First-principles data

Compound, Case, Functional, Remark, "Lowest principal value of the elastic dipole (positive if it expands the crystal) (charge -2, Fermi level at the valence band top) [eV]", "Middle principal value of the elastic dipole (positive if it expands the crystal) (charge -2, Fermi level at the valence band top) [eV]", "Highest principal value of the elastic dipole (positive if it expands the crystal) (charge -2, Fermi level at the valence band top) [eV]"
fluorite calcium difluoride, "(F(i) + V(Ca)) complex, global-minimum configuration found for each charge state", r²SCAN, the supercell may bias an open shell's anisotropy; not checked against measurements, 8.7, 12.9, 12.9